Calculated properties

## Ni3Pt3Fe2 in C2/m, no. 12, (001)-plane biaxial strain: +2%
MACE-MPA-0 (machine-learned potential) results
E_strain: 10.77 meV/atom
half-trace of the in-plane stress tensor (compression negative): 6.296 GPa

## ZnGaInO4 in R3m, no. 160, (0001)-plane biaxial strain: +1.2%
DFT-PBE results
E_strain: 2.438 meV/atom
half-trace of the in-plane stress tensor (compression negative): 2.572 GPa

## chlorargyrite (AgCl), +3% (110) biaxial strain, out-of-plane dimension fixed
GFN1-xTB (tight binding) results
E_strain: 14.82 meV/atom
half-trace of the in-plane stress tensor (compression negative): 3.362 GPa

## α-Sn, (111)-plane biaxial strain: -1%
MACE-MPA-0 (machine-learned potential) results
E_strain: 1.171 meV/atom
half-trace of the in-plane stress tensor (compression negative): -0.533 GPa

## FeMgClBr3, isolated sheet, uniaxially strained in-plane by +4%, normal to a shortest lattice vector
PET-OMat-S (machine-learned potential) results
E_strain: 5.959 meV/atom
uniaxial membrane stress (negative in compression): 1.112 N/m

## Hf2Ti3N5 in Immm, +3% biaxial strain in the (010) plane
PET-OMAD-S (machine-learned potential) results
E_strain: 31.50 meV/atom
half-trace of the in-plane stress tensor (compression negative): 15.11 GPa

## zincite (ZnO), under uniaxial strain of -2% in the [11-20] direction
DFT-PBE results
E_strain: 1.887 meV/atom
uniaxial stress (tension positive): -2.350 GPa

## TiNiSi2 in P4/mmm, +3% biaxial strain in the (001) plane
PET-OMat-S (machine-learned potential) results
E_strain: 13.65 meV/atom
half-trace of the in-plane stress tensor (compression negative): 5.425 GPa

## ordered Ge0.25Si0.75 in P-4m2, no. 115, (100)-plane biaxial strain: +2.4%
DFT-PBE results
E_strain: 13.86 meV/atom
half-trace of the in-plane stress tensor (compression negative): 4.219 GPa

## Ti2ZrBa3O9 in P4mm, no. 99, under uniaxial strain of +2.4% in the [100] direction
rigid-ion Morse (force field) results
remark: doubtful
E_strain: 4.997 meV/atom
uniaxial stress (tension positive): 4.756 GPa

## ordered GaSe0.75S0.25 in P3m1, no. 156, (0001)-plane biaxial strain: -4.5%
PET-OMAD-S+D3(BJ) (machine-learned potential) results
E_strain: 40.05 meV/atom
half-trace of the in-plane stress tensor (compression negative): -6.941 GPa

## ordered Mg0.25Zn0.75O in R3m, no. 160, under uniaxial strain of -3% in the [1-100] direction
MACE-MPA-0+D3(BJ) (machine-learned potential) results
E_strain: 3.678 meV/atom
uniaxial stress (tension positive): -2.996 GPa

## fluorite-type CoSi2 in Fm-3m, no. 225, (001)-plane biaxial strain: -1.6%
PET-MAD-S 1.6 (machine-learned potential) results
E_strain: 4.105 meV/atom
half-trace of the in-plane stress tensor (compression negative): -3.127 GPa

## AuInS3 in Cc, no. 9, +1.5% (001) biaxial strain, out-of-plane dimension fixed
PET-OMAD-S (machine-learned potential) results
E_strain: 1.626 meV/atom
half-trace of the in-plane stress tensor (compression negative): 0.732 GPa

## Ni8CoMn3 in P4/mmm, no. 123, strained +2.25% in shear between [001] and [100]
MEAM (force field) results
E_strain: 1.643 meV/atom
τ_shear: 2.076 GPa

## NbW3S2Se6 in Cm, +1.6% biaxial strain in the (001) plane
GFN1-xTB (tight binding) results
E_strain: 3.467 meV/atom
half-trace of the in-plane stress tensor (compression negative): 1.737 GPa

## AlGaNP in P3m1, no. 156, (0001)-plane biaxial strain: +1%
DFT-PBEsol results
E_strain: 2.223 meV/atom
half-trace of the in-plane stress tensor (compression negative): 2.352 GPa

## ordered WS1.25Se0.75 in P3m1, no. 156, (0001)-plane biaxial strain: -3%
GFN1-xTB (tight binding) results
E_strain: 23.81 meV/atom
half-trace of the in-plane stress tensor (compression negative): -7.610 GPa

## ordered ZnSn0.5Ge0.5O3 in R3, no. 146, (0001)-plane biaxial strain: -0.8%
rigid-ion Morse (force field) results
E_strain: 1.664 meV/atom
half-trace of the in-plane stress tensor (compression negative): -3.279 GPa

## NiCo3Si8 in C2/m, no. 12, +2.4% (100) biaxial strain, out-of-plane dimension fixed
DFT-PBE results
remark: doubtful
E_strain: 17.70 meV/atom

## ordered Mg0.5Cd0.5F2 in Cmmm, no. 65, (010)-plane biaxial strain: +1.5%
DFT (LDA) results
E_strain: 4.617 meV/atom
half-trace of the in-plane stress tensor (compression negative): 3.759 GPa

## Ga2InAs3 in I-4m2, no. 119, (001)-plane biaxial strain: +0.8%
GFN1-xTB (tight binding) results
E_strain: 0.716 meV/atom
half-trace of the in-plane stress tensor (compression negative): 0.572 GPa

## marcasite-type RuSb2 in Pnnm, no. 58, +2% (001) biaxial strain, out-of-plane dimension fixed
DFT-PBEsol results
E_strain: 18.02 meV/atom
half-trace of the in-plane stress tensor (compression negative): 6.615 GPa

## Ge5Si7 in P3m1, +1% uniaxial strain along [1-100]
GFN1-xTB (tight binding) results
E_strain: 0.804 meV/atom
uniaxial stress (tension positive): 1.113 GPa